Calculated properties

crystal; space group; method; electronic DOS in a window of about ±0.4 eV centered on the Fermi energy [states/eV per atom]
Hf3MgN4; Pm-3m, no. 221; PBEsol; 0.175